Q: What does HISS give for the BaBiCu(110) surface in I4$_{1}$md (6.6 Å film)?
A: The electron affinity χ is 2.81 eV.

Q: What does v2-sregTM give for the scheelite-type barium molybdate(001) surface (6.3 Å film)?
A: The electron affinity χ is 2.60 eV.

Task: estimate the HISS result for the AlAsInSb(11$\bar{2}$0) surface in R3m (8.6 Å film).
Answer: electron affinity χ 3.81 eV

Task: estimate the HSEsol+SOC result for a sheet of TiGeTe6 in C2/m (1 layer).
Answer: electron affinity χ 4.32 eV

Q: What does GGA-PBEsol give for the Al$_{2}$As$_{5}$GaIn$_{2}$(010) surface in Imm2 (4.1 Å film)?
A: The electron affinity χ is 3.85 eV.

Q: What does HSE06 give for the CaMgS$_{2}$(001) surface in Cmcm (16.4 Å film)?
A: The electron affinity χ is 1.62 eV.

Q: What does r²SCAN-L give for a sheet of Ga8Te3Se5 in Cm (1 layer) (remark: doubtful)?
A: The electron affinity χ is 3.86 eV.

Q: What does GGA-PBEsol give for a thin (110)-oriented layer of K$_{2}$Li$_{2}$SnTe$_{4}$ (about 9 Å thick (on the ordered crystal's own axes), with S for the outermost Te)?
A: The electron affinity χ is 3.84 eV.